At the DFT (r2SCAN) level, tetragonal Ta4CoNi [I422] shows an average partial charge on tantalum by Bader partitioning of 0.65 e, an average partial charge on cobalt by Bader partitioning of -1.27 e and an average partial charge on nickel by Bader partitioning of -1.32 e.